DFT results

At the r2SCAN level, MgMnSe2 in Cm (remark: not the ground state) shows a mean distance from the Mn site to its 4 nearest neighbours of 2.555 Å.